With HSE12+SOC, we obtain for S1 Ti2 (No. 164) (in the Zr2S lattice) (remark: doubtful) a mean Fermi velocity of 2.306 10⁵ m/s. With r²SCAN, we obtain for Cu1 Ga1 Pd1 Ru1 (No. 47) an electron-phonon coupling constant λ of 0.310 and an electrons' mean free path at 300 K of 7.629 nm. Calculations on In2 Li1 Sb1 Te2 (No. 119) with r²SCAN yield a calculated smallest direct gap of 0.776 eV. With PET-MAD-S 1.6 (machine-learned potential), we obtain for Sr2MgB2S6 (C2/m) a highest zone-centre vibration of the computed cell of 869.8 cm⁻¹.